Computed values

With r²SCAN+rVV10, we obtain for Na2TbYSe4 (#10) a nearest-neighbour Y–Se distance of 2.86 angstrom, a nearest-neighbour Tb–Se distance of 2.87 angstrom and a nearest-neighbour Na–Se distance of 3.00 angstrom.